Simulation summary

B3 AlSb, Mn substituting for Al | DD-RSH-CAM | distance from the Mn atom to its nearest neighbour, Sb (charge 0) 2.73 Å | displacement of the Mn atom from the lattice site (charge 0) 0.05 Å | distance from the Mn atom to its nearest neighbour, Sb (charge -1) 2.73 Å | displacement of the Mn atom from the lattice site (charge -1) 0.05 Å
Cl-terminated Si(001)-(2×1) under −3.0% in-plane strain, reaction GeH4(g) + Cl* → H* + GeH3Cl(g) (exchange with a surface group; the two bonds swap partners) at a surface Si atom, slab model with a 2.22 nm² lateral cell | transition-state theory on r2SCAN+rVV10 (remark: not checked against measurements) | log10 of the rate of crossing the barrier in s⁻¹ (from the gas at 1 Torr, per free site, 400 °C) -9.7 | log10 of the rate of crossing the barrier in s⁻¹ (from the gas at 1 Torr, per free site, 600 °C) -6.7 | log10 of the rate of crossing the barrier in s⁻¹ (from the gas at 1 Torr, per free site, 800 °C) -4.8 | log10 of the rate of crossing the barrier in s⁻¹ (from the gas at 1 Torr, per free site, 1000 °C) -3.5
InGaZnO₄ (amorphous, low density, 5.53 g/cm³), Zn atom (bonded to 5 O at 1.91 to 2.43 Å), pristine, quenched model 7 | HSE06 on r2SCAN geometries (remark: such values missed their lab check; a learned potential made the glass; the sign means little, as η is near 1) | quadrupole coupling C_Q of ⁶⁷Zn -27.8 MHz
gaseous SiI(OMe)2, name: iododimethoxosilicon | binary-encounter-Bethe (BEB) theory on Hartree-Fock orbitals with an ωB97M-V threshold (remark: not checked against measurements) | total electron-impact ionization cross section at 8 eV 0.0389 Å² | total electron-impact ionization cross section at 10 eV 0.347 Å² | total electron-impact ionization cross section at 12 eV 1.26 Å² | total electron-impact ionization cross section at 15 eV 3.12 Å² | total electron-impact ionization cross section at 20 eV 6.44 Å² | total electron-impact ionization cross section at 30 eV 11.4 Å²